Computed values

formula  case  method  remark  result
Au-rich antiphase boundary on (1 1 1) with displacement vector 1/2[1 0 0] in fluorite AuAl2  -  PBEsol + spin-orbit coupling + Landauer transport  the same calculation in r2SCAN missed its lab check on pure metals' clean boundaries  specific resistance 1.12 fΩ m²; average reflection probability R 44.2 %; area-normalised Landauer conductance, G/A 0.3936 ×10¹⁵ S/m²
dried amorphous SiO$_2$ substrate with exposed, strained silicon sites and 1.4 × 10¹⁴ free OH groups per cm²  Cl atom (bonded to Mo; Cl-Mo 2.24 Å) of intact adsorbed MoOCl4, surface concentration Γ = 0.69 nm⁻²  r2SCAN ΔSCF on r2SCAN+rVV10 geometries  not checked against measurements; one small patch, and a learned potential made the glass; the surface is metastable, as it has a lower form; at best metastable, as a reacted form is lower; less sure, as electrons probably drifted into a level that the hole pulls down  ΔBE(Cl 2p3/2) vs. Cl bonded to Mo in MoOCl$_4$(g) 0.22 eV; Cl 2p3/2 final-state shift (screening part only) vs. Mo-bonded Cl in MoOCl$_4$(g) -0.86 eV